DFT results

| Formula | Space group | Functional | Energy of mixing from Y3AlO6 and In3AlO6 in the R3 structure [meV/atom] |
|---|---|---|---|
| rhombohedral AlIn2YO6 | R3 | DFT (PBEsol) | 13.03 |